With HSE06, we obtain for zircon-type HoAsO4 (remark: 4f levels left out) a computed band gap of 6.1 eV.